First-principles data

r²SCAN on HSE06 geometries run on β-Si3N4, silicon–nitrogen divacancy (v_Si–v_N), charge +1, spin 1, on the N site with 3 Si at a mean 1.73 Å, about C1 symmetry, nucleus: N with 2 Si at 1.64 Å, 3.09 Å from the atom with the most spin (remark: in a test radical the isotropic part was over 25% off the all-electron value) finished: ¹⁴N isotropic hyperfine coupling constant = 16.2 MHz, ¹⁴N dipolar HFCC A_dip (A∥ = A_iso + 2A_dip) = 3.17 MHz
transition-state theory with Eckart tunneling on r²SCAN-D4//ωB97X-D3(BJ) run on the gas-phase ligand exchange IrCp(CO)2 + Al(CH3)3 → Ir(CH3)(CO)2 + Al(CH3)2Cp (remark: not checked against measurements; one step's saddle wasn't found in DFT) finished: log10(k_∞/cm³ molecule⁻¹ s⁻¹) at 100 °C = -29.8, log10(k_∞/cm³ molecule⁻¹ s⁻¹) at 200 °C = -25.9, log10(k_∞/cm³ molecule⁻¹ s⁻¹) at 300 °C = -23.9, log10(k_∞/cm³ molecule⁻¹ s⁻¹) at 400 °C = -22.6
BEEF-vdW on rescaled rev-vdW-DF2 geometries run on single substitutional Hf impurity in the surface plane of Cu(111) (remark: the same calculation in rev-vdW-DF2 missed its lab check on pure metals) finished: substitution energy of Hf for Cu relative to bulk Hf and bulk Cu = 0.51 eV, segregation energy relative to the equivalent site 4.1 Å below the surface (negative if this site is favored) = 0.20 eV
rev-vdW-DF2 run on 2L HfSe2 with antiparallel AbC-AcB stacking order, ε_biaxial = -4%, registry given bottom first, anions in caps (remark: not checked against measurements; rough, as the gap is nearly or fully closed; sensitive to the choice of valence shells) finished: interlayer distance between facing atomic planes = 3.097 angstrom
RPA@PBEsol//r²SCAN+rVV10 run on atomic N adsorbed on bare θ-TaN(0001), ending in Ta, at an adsorbate coverage of 1.12 per square nanometre (remark: not checked against measurements; the surface is metastable, as it has a lower form) finished: adsorption energy, defined as E(adsorbate/surface) − E(surface) − E(free adsorbate) = -7.33 eV
ωB97M-V//ωB97X-D3(BJ) run on electron-attachment-induced cleavage of vapor-phase BCl3(AsH3) into neutral BCl2(AsH3) and the atomic chlorine anion (remark: not checked against measurements) finished: thermodynamic threshold (T = 0 K) = 1.12 eV
rev-vdW-DF2 run on FeB-type TiSi (remark: not checked against measurements) finished: formation free energy at 200 °C including harmonic vibrational contributions = -0.736 eV/atom, formation free energy at 300 °C including harmonic vibrational contributions = -0.731 eV/atom, formation free energy at 400 °C including harmonic vibrational contributions = -0.726 eV/atom
HSE06 run on O vacancy near the interface of Hf0.5Zr0.5O2/SiO2 on Si(001), 0.1 Å into the amorphous SiO2 from interface 3, the second interface of SiO2 with Hf0.5Zr0.5O2, at a site bonded to 2 Hf + 1 Zr, Fermi level at the VBM of Si, against O2 molecules (remark: one site in one model; not checked against measurements) finished: E^f (q = +1) = 5.56 eV, E^f (q = 0) = 5.92 eV
CCSD(T)//PBE0-D3(BJ) run on gas-phase reaction [BCl2(SMe)]2 → 2 BCl2(SMe) (remark: not checked against measurements) finished: Δ_dissH(298 K) = 35.6 kJ mol⁻¹
LC-ωPBE-D3(BJ)/SMD//B3LYP-D4 run on aqueous HF/acetic acid etch step that breaks the Si-O bond of the SiO2 model cluster SiF3-OSi(OH)3, with 3 extra water molecules treated explicitly, 1 mol L⁻¹ preassembled etchant, via an associative pathway (remark: this method missed its lab check) finished: relative Gibbs energy of the pre-reactive complex (25 °C, separated reactants as zero) = 13.9 kJ mol⁻¹, G(TS1) − G(separated reactants) for Si–F bond formation with H transfer at 25 °C = 28.3 kJ mol⁻¹, G(first intermediate, adduct) − G(separated reactants) at 25 °C = -3.4 kJ mol⁻¹, Gibbs energy of the Si–O bond-forming transition state (TS2) at 25 °C measured from the reactants at infinite separation = 18.4 kJ mol⁻¹, Gibbs free energy of the second intermediate (adduct) relative to the separated reactants at 25 °C = -1.6 kJ mol⁻¹, free energy of the H-transfer transition state TS3 relative to the isolated reactants at 25 °C = 4.9 kJ mol⁻¹
LAK on r²SCAN geometries run on amorphous 1:2:1 indium-gallium-zinc oxide, Zn atom (bonded to 4 O; 3.75 Å from the defect) at an O vacancy holding one H (charge -1; as H on metal; the missing O was bonded to 1 In, 1 Ga and 1 Zn; nearest metals Ga at 1.7 Å, In at 2.1 Å, Zn at 2.5 Å, Ga at 2.9 Å and Ga at 3.1 Å) (remark: such values missed their lab check; a learned potential made the glass; it may ionize in a larger cell; metals trap two of the electrons, and in HSE06 such forms are almost never as stable as charge +1) finished: nuclear quadrupole coupling constant C_Q of ⁶⁷Zn = 24.8 MHz
PBEsol on r²SCAN geometries run on single interstitial Ba atom in a-SiO2, charge state +2, E_F at midgap, averaged over the lowest-energy site of each cell (remark: not checked against measurements; a learned potential made the glass) finished: E_sol (ref. bulk Ba) = -2.62 eV, solution energy relative to an isolated Ba atom = -4.74 eV
PBEsol run on intermetallic Li2Ca (Fd-3m, #227), cell and coordinates from the r²SCAN meta-GGA finished: average carrier speed at the Fermi level = 6.27 ×10⁵ m/s
HISS run on monoclinic HfO2, hafnium-site gold (Au_Hf), total spin moment of 1 μB in the +2 charge state and 0 μB in the +1 charge state finished: mass-weighted atomic displacement between the relaxed +2 and +1 charge states = 3.25 amu^½ Å, maximum displacement of any atom between the q = +2 and q = +1 geometries = 0.14 angstrom
LAK on r²SCAN geometries run on amorphous In-Zn oxide (In:Zn = 5:1), In atom (bonded to 6 O at 2.08 to 2.32 Å), defect-free, quenched sample 2 (remark: such values missed their lab check, which had only other elements; a learned potential made the glass) finished: quadrupole coupling constant C_Q of ¹¹⁵In = -209 MHz
ωB97M-V//ωB97X-D3(BJ) run on CaH2 → CaH + H (gas phase) (remark: not checked against measurements) finished: bond dissociation energy at 0 K = 2.68 eV